Calculated properties

[RPA, on RPBE's structures] TiV2C2 [Immm, orthorhombic], (011) facet: adsorption energy of CO in the RPA = -1.90 eV
[RPA, on RPBE's structures] HfNiIr2 [P4/mmm, tetragonal], (111) facet: adsorption energy of CO in the RPA = -1.80 eV
[RPA, on RPBE's structures] TiNb3C4 [Cmmm, orthorhombic], (201) facet: adsorption energy of CO in the RPA = -0.49 eV
[RPA, on RPBE's structures] Pr2PtZn [P21/m, monoclinic], (010) facet: adsorption energy of CO in the RPA = -1.61 eV
[RPA, on RPBE's structures] Nb4ZnGaC2 [P-6m2, hexagonal], (0001) facet: adsorption energy of CO in the RPA = -2.19 eV
[RPA, on RPBE's structures] Ti2ZnN [Cmcm, orthorhombic], (010) facet: adsorption energy of CO in the RPA = -1.06 eV
[RPA, on RPBE's structures] La2Pt4Al3 [Cmce, orthorhombic], (010) facet: adsorption energy of CO in the RPA = -1.32 eV
[RPA, on RPBE's structures] LiSr2Rh [R3m, rhombohedral], (0001) facet: adsorption energy of CO in the RPA = -1.22 eV